Within r2SCAN, MgInF5 (magnesium indium fluoride) in C2/c is found to have a rigidity modulus of 42 GPa and an E-modulus of 109 GPa.
BaZrN2 (barium zirconium nitride) in P4/nmm was studied in PBEsol, with the gap widened to HSE06's, where its high-frequency dielectric constant with the band gap corrected to the HSE06 value equals 6.5 and its static dielectric constant ε0 with a scissor correction to the HSE06 gap equals 35.6.
GeSiO4 in I-4 was studied in at 0 K, r2SCAN, where its maximum clamped Pockels coefficient r^S equals 1.72 pm/V, its largest clamped electro-optic figure of merit n³r/ε with ε along the field equals 1.48 pm/V and its maximum clamped electro-optic figure of merit n³r equals 6.3 pm/V.
Within B3LYP, zinc-blende GaP in F-43m is found to have a computed band-gap energy of 2.58 eV. As measured, it has a band gap of 2.26 eV (cubic, 300 K).
Ta4CN3 in Pm-3m was studied in r2SCAN, where its width of the hyperbolic energy window equals 0.00 eV, its C* value in CIELAB colour space equals 6, its CIE L* equals 96, its CIELAB a* equals -2, its b* component in CIE L*a*b* color space equals 5 and its lowest principal plasma energy equals 9.65 eV.
Within r2SCAN, a (100) slab of HfRh3B (hafnium rhodium boride) in Pm-3m is found to have a workfunction of 4.11 eV.
Within HSE06, BaCuTeF in P4/nmm (spin-restricted) is found to have a heat of formation of -2.14 eV/atom.
Within r2SCAN+rVV10, BaCaMgP2 (barium calcium magnesium phosphide) in Cmc2_1 is found to have a r2SCAN-BTE κl ∥ a at 300 K of 3.40 W m⁻¹ K⁻¹, a phonon thermal conductivity along b at 300 K from r²SCAN Boltzmann transport calculations of 1.84 W m⁻¹ K⁻¹, a lattice thermal conductivity κL in the c direction at 300 K from the phonon BTE with the r2SCAN functional of 2.66 W m⁻¹ K⁻¹, a phonon mean-free-path at a normalised accumulated thermal conductivity of 0.5 at 300 K (Peierls–Boltzmann equation, r²SCAN) of 30.4 nm, an isotopically pure average lattice thermal conductivity at 300 K (r2SCAN, BTE) of 2.66 W m⁻¹ K⁻¹ and a four-phonon scattering fraction for heat-carrying modes at 300 K from the Boltzmann transport equation with r2SCAN of 4.5 %.